Simulation summary

a pristine free-standing hexagonal SiO2 bilayer with one S atom on it was studied in transition-state theory on r2SCAN+rVV10 (remark: not checked against measurements; the atom probably desorbs more easily than it passes; rough, by a factor of ten or more; no tunnelling), where its common logarithm of the rate per second of passage over the barrier through the sheet, from where it lands, at 25 °C equals 1.1, its log10 of the prefactor for crossing the barrier through the sheet in s⁻¹ (from where it lands, 25 °C) equals 10.9, its common logarithm of the rate per second of passage over the barrier through the sheet, from where it lands, at 400 °C equals 6.6 and its log10 of the prefactor for crossing the barrier through the sheet in s⁻¹ (from where it lands, 400 °C) equals 10.9.
Within transition-state theory on HSE06-D3(BJ) on r2SCAN+rVV10 geometries, one Ne atom on free-standing pristine monolayer 1H-WS2 (remark: not checked against measurements; rough, by a factor of ten or more; no tunnelling) is found to have a log10 of the crossing frequency in s⁻¹ through a single pore from the gas at 1 bar, 25 °C of -152.6 and a log10 of the crossing frequency in s⁻¹ through a single pore from the gas at 1 bar, 400 °C of -64.3.
one H2 molecule on free-standing graphene with a divacancy was studied in transition-state theory on RPBE-D3(0) on r2SCAN+rVV10 geometries (remark: not checked against measurements; the molecule can also react with the sheet; rough, by a factor of ten or more; no tunnelling), where its log10 of the crossing frequency in s⁻¹ through a single pore from the gas at 1 bar, 25 °C equals -73.8 and its log10 of the crossing frequency in s⁻¹ through a single pore from the gas at 1 bar, 400 °C equals -29.2.
Within transition-state theory on r2SCAN+rVV10, an isolated P atom on suspended monolayer h-BN with one B monovacancy (remark: not checked against measurements; only between two bound sites, not for getting free; leaving the opening costs more; rough, by a factor of ten or more; no tunnelling) is found to have a common logarithm of the rate per second of passage over the barrier through the sheet, from where it lands, at 25 °C of -59.0, a log10 of the prefactor for crossing the barrier through the sheet in s⁻¹ (from where it lands, 25 °C) of 12.9, a common logarithm of the rate per second of passage over the barrier through the sheet, from where it lands, at 400 °C of -18.9 and a log10 of the prefactor for crossing the barrier through the sheet in s⁻¹ (from where it lands, 400 °C) of 12.9.
one He atom on free-standing graphene with a divacancy whose 4 rim atoms are replaced by N was studied in transition-state theory on r2SCAN+rVV10 (remark: not checked against measurements; rough, by a factor of ten or more; no tunnelling), where its log10 of the crossing frequency in s⁻¹ through a single pore from the gas at 1 bar, 25 °C equals -22.7, its common logarithm of the kinetic prefactor in s⁻¹ for transmission through one opening from gas at 1 bar and 25 °C equals 5.7, its log10 of the crossing frequency in s⁻¹ through a single pore from the gas at 1 bar, 400 °C equals -6.4 and its common logarithm of the kinetic prefactor in s⁻¹ for transmission through one opening from gas at 1 bar and 400 °C equals 6.2.
Within transition-state theory on rev-vdW-DF2 on r2SCAN+rVV10 geometries, one Ne atom on free-standing graphene with a six-atom hole (one ring) (remark: not checked against measurements; rough, by a factor of ten or more; no tunnelling) is found to have a log10 of the crossing frequency in s⁻¹ through a single pore from the gas at 1 bar, 25 °C of 4.1 and a log10 of the crossing frequency in s⁻¹ through a single pore from the gas at 1 bar, 400 °C of 5.8.
one molecule of H2 on a suspended monolayer h-BN membrane lacking one nitrogen atom and the three atoms bonded to it (all 6 pore-rim atoms replaced by oxygen) was studied in transition-state theory on rev-vdW-DF2 on r2SCAN+rVV10 geometries (remark: not checked against measurements; rough, by a factor of ten or more; no tunnelling), where its log10 of the crossing frequency in s⁻¹ through a single pore from the gas at 1 bar, 25 °C equals 0.9 and its log10 of the crossing frequency in s⁻¹ through a single pore from the gas at 1 bar, 400 °C equals 4.7.
Within transition-state theory on RPBE-D3(0) on r2SCAN+rVV10 geometries, an isolated F atom on suspended monolayer h-BN with one B monovacancy (remark: not checked against measurements; only between two bound sites, not for getting free; leaving the opening costs more; rough, by a factor of ten or more; no tunnelling) is found to have a common logarithm of the rate per second of passage over the barrier through the sheet, from where it lands, at 25 °C of -5.6 and a common logarithm of the rate per second of passage over the barrier through the sheet, from where it lands, at 400 °C of 4.5.
one O atom on free-standing pristine monolayer 1H-MoS2 was studied in transition-state theory on rev-vdW-DF2 on r2SCAN+rVV10 geometries (remark: not checked against measurements; bonds of the sheet break open; rough, by a factor of ten or more; no tunnelling), where its common logarithm of the rate per second of passage over the barrier through the sheet, from where it lands, at 25 °C equals -40.2 and its common logarithm of the rate per second of passage over the barrier through the sheet, from where it lands, at 400 °C equals -10.8.
one Se atom on defective freestanding ML 1H-WS2 (single S vacancy in the top plane) was studied in transition-state theory on RPBE-D3(0) on r2SCAN+rVV10 geometries (remark: not checked against measurements; bonds of the sheet break open; the guest pulls one of the sheet's atoms from its place; the atom probably desorbs more easily than it passes; rough, by a factor of ten or more; no tunnelling), where its log10 of the rate of crossing the barrier through the sheet in s⁻¹ (from where it lands from above, 25 °C) equals -124.2 and its log10 of the rate of crossing the barrier through the sheet in s⁻¹ (from where it lands from above, 400 °C) equals -48.1.
one He atom on free-standing pristine monolayer 1H-WSe2 was studied in transition-state theory on rev-vdW-DF2 on r2SCAN+rVV10 geometries (remark: not checked against measurements; the top may be in a higher spin state; rough, by a factor of ten or more; no tunnelling), where its log10 of the crossing frequency in s⁻¹ through a single pore from the gas at 1 bar, 25 °C equals -77.7 and its log10 of the crossing frequency in s⁻¹ through a single pore from the gas at 1 bar, 400 °C equals -30.7.
one Cl atom on free-standing graphene with a six-atom hole (one ring) whose 6 rim atoms each carry one H was studied in transition-state theory on r2SCAN+rVV10 (remark: not checked against measurements; rough, by a factor of ten or more; no tunnelling), where its common logarithm of the rate per second of passage over the barrier through the sheet, from where it lands, at 25 °C equals -16.4, its log10 of the prefactor for crossing the barrier through the sheet in s⁻¹ (from where it lands, 25 °C) equals 11.7, its common logarithm of the rate per second of passage over the barrier through the sheet, from where it lands, at 400 °C equals -0.7 and its log10 of the prefactor for crossing the barrier through the sheet in s⁻¹ (from where it lands, 400 °C) equals 11.7.